First-principles data

According to BEEF-vdW, ordered Hf<sub>0.375</sub>Zr<sub>0.625</sub>N (space group P3m1) (remark: doubtful: it includes the strain energy of another functional's geometry) has a formation energy of -1.65 eV atom⁻¹.

According to rev-vdW-DF2, InAlO<sub>3</sub> (space group Cmc2<sub>1</sub>) has a formation energy of -2.38 eV atom⁻¹.

At the PBEsol level, Ca<sub>2</sub>Au<sub>6</sub>Sb (space group P-3m1) shows a formation energy of -0.51 eV atom⁻¹.

At the LDA level, Ce2Ni2Al3Si5 (space group Cm) (remark: doubtful: it includes the strain energy of another functional's geometry) shows a formation energy of -0.55 eV atom⁻¹.

At the N12 level, V4ZnC2S (space group P-6m2) (remark: doubtful: it includes the strain energy of another functional's geometry) shows a formation energy of -0.59 eV atom⁻¹.

According to LDA, Y<sub>4</sub>InSe<sub>3</sub> (space group I4/mmm) has a formation energy of -1.60 eV atom⁻¹.

According to r²SCAN, Nb<sub>3</sub>C (space group Pmmn) has a formation energy of -0.40 eV atom⁻¹.

According to HSE06, Ga<sub>5</sub>AlN<sub>5</sub>P (space group Cm) has a formation energy of -0.54 eV atom⁻¹.

According to LDA, B19 WIr (remark: doubtful: it includes the strain energy of another functional's geometry) has a formation energy of -0.32 eV atom⁻¹.

At the SevenNet-0 (machine-learned potential) level, ZrSnSiGeO<sub>8</sub> (space group I-4m2) shows a formation energy of -2.32 eV atom⁻¹.

According to PBEsol, Sc<sub>4</sub>AgZn (space group P4/mmm) has a formation energy of -0.19 eV atom⁻¹.

According to HSE06, Cs<sub>2</sub>Pt<sub>3</sub>Te<sub>4</sub> (space group Fmmm) (remark: doubtful: it includes the strain energy of another functional's geometry) has a formation energy of -0.83 eV atom⁻¹.

At the revTPSS level, NiAg<sub>2</sub>Cu<sub>2</sub>Al<sub>5</sub> (space group Cm) (remark: doubtful: it includes the strain energy of another functional's geometry) shows a formation energy of -0.19 eV atom⁻¹.

At the MACE-MPA-0 (machine-learned potential) level, Mo<sub>2</sub>Pd<sub>10</sub>Cu<sub>3</sub>Ag (space group Amm2) shows a formation energy of -0.07 eV atom⁻¹.

According to SevenNet-l3i5 (machine-learned potential), HfZr<sub>2</sub>Ti<sub>2</sub>N<sub>5</sub> (space group I4mm) has a formation energy of -1.70 eV atom⁻¹.

At the TM level, MgRu<sub>2</sub>Sn<sub>2</sub> (space group P4/mbm) (remark: doubtful: it includes the strain energy of another functional's geometry) shows a formation energy of -0.23 eV atom⁻¹.

According to LDA, RhAg2Zn5 (space group I4/mmm) (remark: doubtful: it includes the strain energy of another functional's geometry) has a formation energy of -0.18 eV atom⁻¹.

At the PET-MAD-S 1.6 (machine-learned potential) level, CaScTaIr2 (space group I-4m2) shows a formation energy of -0.66 eV atom⁻¹.

At the r²SCAN level, Ba<sub>8</sub>ZnGa<sub>2</sub> (space group C2/m) shows a formation energy of -0.20 eV atom⁻¹.

At the vdW-DF2 level, Sc<sub>3</sub>Cu<sub>7</sub>Zn<sub>2</sub> (space group R-3m) (remark: doubtful: it includes the strain energy of another functional's geometry) shows a formation energy of -0.15 eV atom⁻¹.

At the r²SCAN+SOC level, ThRh<sub>2</sub>B<sub>2</sub>C (space group I4/mmm) (remark: doubtful: it includes the strain energy of another functional's geometry) shows a formation energy of -0.76 eV atom⁻¹.

According to PBEsol, AgCu3 (space group Imma) has a formation energy of 0.07 eV atom⁻¹.

According to HSE06, Ni3CuAl2 (space group Cmmm) (remark: doubtful: it includes the strain energy of another functional's geometry) has a formation energy of -0.43 eV atom⁻¹.

According to MS-B86bl, Ta<sub>3</sub>V<sub>3</sub>RhNi (space group R3) has a formation energy of -0.23 eV atom⁻¹.